Al (space group Fm-3m), Cu-N pair (Cu on Al's site and interstitial N), 108-site supercell, 4.36 Å apart, sharing 1 host neighbour, N beside 4 Al
functional: RPBE on rescaled r²SCAN geometries
remark: not checked against measurements; takes r2SCAN's k-mesh correction, which is too large for this functional; may not be converged with the k-mesh
binding energy (positive if they attract): 0.026 eV

V single atom on a free-standing 1H-MoS₂ monolayer with a single O-for-S substitution in the top S layer
functional: rev-vdW-DF2 on r²SCAN+rVV10 geometries
remark: the same calculation in r2SCAN+rVV10 missed its lab check
binding energy (at its deepest site, against the free atom, positive if bound): 2.91 eV
energy relative to the free atom (at the transition state for passing through): -0.75 eV
energy relative to an adatom on the pristine sheet (at its deepest site): -0.26 eV
energy relative to an adatom on the pristine sheet (at the transition state for passing through): 1.91 eV

isolated Cu atom on suspended defect-free single-layer h-BN, strained 6% biaxially in tension
functional: HSE06+rVV10 on r²SCAN+rVV10 geometries
remark: the same calculation in r2SCAN+rVV10 missed its lab check
binding energy (at its deepest site, against the free atom, positive if bound): 0.35 eV
energy relative to the free atom (at the transition state for passing through): 3.63 eV

Cr single atom + 2 V_Se2 (adjacent columns) in free-standing 1H-MoSe₂ monolayer
functional: rev-vdW-DF2 on r²SCAN+rVV10 geometries
remark: the same calculation in r2SCAN+rVV10 missed its lab check
binding energy (at its deepest site, against the free atom, positive if bound): 3.36 eV
energy relative to the free atom (at the transition state for passing through): -3.03 eV
energy relative to an adatom on the pristine sheet (at its deepest site): -2.21 eV
energy relative to an adatom on the pristine sheet (at the transition state for passing through): -1.89 eV

cubic copper (space group Fm3̄m), W_Cu–Cl_Cu defect pair, 108-site supercell
functional: PBEsol on rescaled r²SCAN geometries
remark: the same calculation in r2SCAN missed its lab check on indium's pairs in Cu and Ag
binding energy (of the most stable configuration found, positive if they attract): 0.101 eV

single Fe atom on free-standing monolayer 1H-WS₂ with a V_WS6 vacancy complex (one W and its six S neighbours missing)
functional: r²SCAN+rVV10
remark: this method missed its lab check; the empty opening is metastable
binding energy (at its deepest site, against the free atom, positive if bound): 6.26 eV
energy relative to bulk Fe (at its deepest site): -1.37 eV
energy relative to an adatom on the pristine sheet (at its deepest site): -4.60 eV

single Au adatom on a free-standing pristine 1H-MoS₂ monolayer
functional: RPBE on r²SCAN+rVV10 geometries
remark: the same calculation in r2SCAN+rVV10 missed its lab check
binding energy (at its deepest site, against the free atom, positive if bound): 0.33 eV
energy relative to the free atom (at the transition state for passing through): 6.56 eV

one Li atom on free-standing graphene with a single C vacancy, at 6% biaxial tension
functional: r²SCAN+rVV10
remark: this method missed its lab check
binding energy (at its deepest site, against the free atom, positive if bound): 3.34 eV
energy relative to the free atom (at the transition state for passing through): -2.19 eV
energy relative to bulk Li (at its deepest site): -1.72 eV
energy relative to bulk Li (at the transition state for passing through): -0.57 eV
energy relative to an adatom on the pristine sheet (at its deepest site): -1.41 eV
energy relative to an adatom on the pristine sheet (at the transition state for passing through): -0.26 eV

Nb adatom on freestanding O-doped divacancy graphene with 4 O atoms substituted at the vacancy edge
functional: r²SCAN+rVV10
remark: this method missed its lab check; a lower state that displaces an atom of the sheet isn't counted
binding energy (at its deepest site, against the free atom, positive if bound): 4.30 eV
energy relative to bulk Nb (at its deepest site): 2.46 eV
energy relative to an adatom on the pristine sheet (at its deepest site): -3.06 eV

individual Nb atom on a free-standing 1H-WS₂ membrane with a single-atom W vacancy
functional: rev-vdW-DF2 on r²SCAN+rVV10 geometries
remark: the same calculation in r2SCAN+rVV10 missed its lab check
binding energy (at its deepest site, against the free atom, positive if bound): 14.37 eV
energy relative to an adatom on the pristine sheet (at its deepest site): -11.95 eV

single Pt atom on S-deficient freestanding monolayer 1T-SnS₂, with a closest pair of S atoms removed from the top and bottom surfaces
functional: r²SCAN+rVV10
remark: this method missed its lab check
binding energy (at its deepest site, against the free atom, positive if bound): 6.61 eV
energy relative to the free atom (at the transition state for passing through): -4.73 eV
energy relative to bulk Pt (at its deepest site): -0.50 eV
energy relative to bulk Pt (at the transition state for passing through): 1.38 eV
energy relative to an adatom on the pristine sheet (at its deepest site): -1.64 eV
energy relative to an adatom on the pristine sheet (at the transition state for passing through): 0.24 eV

Mg single atom on a free-standing 1H-WSe₂ monolayer with a single O-for-Se substitution in the top Se layer
functional: r²SCAN+rVV10
remark: this method missed its lab check
binding energy (at its deepest site, against the free atom, positive if bound): 0.90 eV
energy relative to the free atom (at the transition state for passing through): 3.52 eV
energy relative to bulk Mg (at its deepest site): 0.92 eV
energy relative to bulk Mg (at the transition state for passing through): 5.33 eV
energy relative to an adatom on the pristine sheet (at its deepest site): -0.63 eV
energy relative to an adatom on the pristine sheet (at the transition state for passing through): 3.78 eV